Computed values

ωB97M-V//ωB97X-D3(BJ) run on gaseous Al(SH)3, name: tris(sulfanyl)aluminium (remark: not checked against measurements) finished: IE_v = 10.05 eV, adiabatic ionisation energy = 9.48 eV, AEA = 0.71 eV, anion vertical detachment energy = 1.90 eV
DD-PBE0 run on H_i in amorphous In2O3, realization no. 7 of the 180-atom cell (remark: a learned potential made the glass; the activation energy is too high, to judge by measurements) finished: migration energy for long-range transport measured from the global-minimum site, charge state +1 = 1.30 eV